Calculated properties

| Formula | Space group | System | Method | Density of states within about 0.4 eV of the Fermi level [states/eV per atom] |
|---|---|---|---|---|
| 2H-NbSe2 | P63/mmc | - | DFT-r2SCAN | 0.711 |
| AgCu | R-3m, no. 166 | zinc substitutional on copper (Zn<sub>Cu</sub>), substitution level 1/16 | DFT-PBEsol | 0.303 |
| NbPdSi | Pnma | - | MS-B86bl | 0.545 |
| MgNiSi | I4/mmm, no. 139 | neutral silicon on the magnesium site (Si<sub>Mg</sub>), simulation box of 30 atoms | HISS | 0.272 |